{"compound": "parallel-plate capacitor of wurtzite-type GaN(0001) with both Ni(111) plates grounded", "system": "8 cation layers thick, fcc Ni strained to match the film, abrupt interfaces, single domain", "method": "PBEsol on r2SCAN+rVV10 geometries", "remark": "the same calculation in HSE06 missed its lab check; in GaN, electron barriers came out too high and hole barriers too low", "Schottky barrier for electrons ΦBn (P away from the contact) [eV]": 0.62, "electron SBH at the interface on the head side of the polarization vector [eV]": 1.09, "Schottky barrier for holes ΦBp (P away from the contact) [eV]": 1.27, "depth of the valence-band maximum below the electrode Fermi level (P toward the interface) [eV]": 0.79}
{"compound": "shorted FeCAP made of (111)-oriented Pca21 Hf0.5Zr0.5O2 and Ru(0001) electrodes", "system": "6 cation planes thick, ordered alloy, hcp Ru strained to fit the film, abrupt single-domain model, polarization counted from cubic fluorite, with Si in place of all the outermost cations at its top interface, polarized toward the top interface", "method": "RPBE on r2SCAN+rVV10 geometries", "remark": "the same calculation in HSE06 missed its lab check; the film became distorted at an interface", "Schottky barrier for electrons ΦBn (P away from the contact) [eV]": 1.66, "electron SBH at the interface on the head side of the polarization vector [eV]": 2.10, "Schottky barrier for holes ΦBp (P away from the contact) [eV]": 2.36, "depth of the valence-band maximum below the electrode Fermi level (P toward the interface) [eV]": 1.92}
{"compound": "a shorted capacitor of polar (Pca21) Hf0.5Zr0.5O2 (001) between Mo(110) electrodes", "system": "8 cation planes thick, ordered alloy, bcc Mo strained to fit the film, abrupt single-domain model, polarization counted from cubic fluorite, with 1 O removed for each outermost cation at its top interface, polarized toward the top interface", "method": "r2SCAN+rVV10", "remark": "the same calculation in HSE06 missed its lab check", "Schottky barrier for electrons ΦBn (P away from the contact) [eV]": 1.44, "electron SBH at the interface on the head side of the polarization vector [eV]": 0.43, "Schottky barrier for holes ΦBp (P away from the contact) [eV]": 3.13, "depth of the valence-band maximum below the electrode Fermi level (P toward the interface) [eV]": 4.15}
{"compound": "short-circuited metal-insulator-metal stack of hexagonal wurtzite AlN(0001) with MoO2-terminated SrMoO3(001) on both sides", "system": "8 cation planes thick, cubic perovskite SrMoO3 strained to fit the film, single domain", "method": "LDA on r2SCAN+rVV10 geometries", "remark": "the same calculation in HSE06 missed its lab check; an electrode reconstructed; an interface reacted; sensitive to spin", "Schottky barrier for electrons ΦBn (P away from the contact) [eV]": 3.16, "electron SBH at the interface on the head side of the polarization vector [eV]": 1.97, "Schottky barrier for holes ΦBp (P away from the contact) [eV]": 1.12, "depth of the valence-band maximum below the electrode Fermi level (P toward the interface) [eV]": 2.32}
{"compound": "a shorted capacitor of polar (Pca21) Hf0.5Zr0.5O2 (111) between Ti(0001) electrodes", "system": "6 cation planes thick, ordered alloy, hcp Ti strained to fit the film, abrupt single-domain model, polarization counted from cubic fluorite", "method": "RPBE on r2SCAN+rVV10 geometries", "remark": "the same calculation in HSE06 missed its lab check; the electrode is strained by up to 7.9%; an electrode reconstructed", "Schottky barrier for electrons ΦBn (P away from the contact) [eV]": 0.90, "electron SBH at the interface on the head side of the polarization vector [eV]": 1.01, "Schottky barrier for holes ΦBp (P away from the contact) [eV]": 3.22, "depth of the valence-band maximum below the electrode Fermi level (P toward the interface) [eV]": 3.11}
{"compound": "MFM capacitor at 0 V (ferroelectric: tetragonal P4mm PbTiO3 (001), both electrodes: Pt (001))", "system": "17 cation planes thick, ending in TiO2, fcc Pt strained to fit the film, abrupt single-domain model, with Sn in place of all the outermost cations at its top interface, polarized toward the top interface", "method": "PBEsol on r2SCAN+rVV10 geometries", "remark": "the same calculation in HSE06 missed its lab check; carriers spilled into the film in r2SCAN+rVV10, so barriers and fields reflect a pinned band edge, not the interface", "Schottky barrier for electrons ΦBn (P away from the contact) [eV]": 1.01, "electron SBH at the interface on the head side of the polarization vector [eV]": 2.13, "Schottky barrier for holes ΦBp (P away from the contact) [eV]": 0.74, "depth of the valence-band maximum below the electrode Fermi level (P toward the interface) [eV]": -0.39}
{"compound": "tetragonal BaTiO3(001) film (space group P4mm) between two short-circuited RuO2-terminated SrRuO3(001) electrodes", "system": "tFE = 17 cation layers, BaO-terminated, film strain εxx = εyy = -2%, cubic perovskite SrRuO3 strained to the FE lattice, sharp interfaces, single domain", "method": "HSE06 band edges on the r2SCAN+rVV10 line-up", "remark": "this method missed its lab check; sensitive to spin; carriers spilled into the film in r2SCAN+rVV10, so barriers and fields reflect a pinned band edge, not the interface", "Schottky barrier for electrons ΦBn (P away from the contact) [eV]": 1.71, "electron SBH at the interface on the head side of the polarization vector [eV]": 0.40, "Schottky barrier for holes ΦBp (P away from the contact) [eV]": 1.67, "depth of the valence-band maximum below the electrode Fermi level (P toward the interface) [eV]": 2.98}
{"compound": "MFM capacitor at 0 V (ferroelectric: tetragonal P4mm BaTiO3 (001), both electrodes: Pt (001))", "system": "tFE = 17 cation layers, TiO2-terminated, film strain εxx = εyy = -1%, FCC Pt strained to the FE lattice, sharp interfaces, single domain", "method": "HSE06 band edges on the r2SCAN+rVV10 line-up", "remark": "this method missed its lab check; sensitive to the k-mesh; carriers spilled into the film in r2SCAN+rVV10, so barriers and fields reflect a pinned band edge, not the interface", "Schottky barrier for electrons ΦBn (P away from the contact) [eV]": 0.86, "electron SBH at the interface on the head side of the polarization vector [eV]": 0.08, "Schottky barrier for holes ΦBp (P away from the contact) [eV]": 2.50, "depth of the valence-band maximum below the electrode Fermi level (P toward the interface) [eV]": 3.27}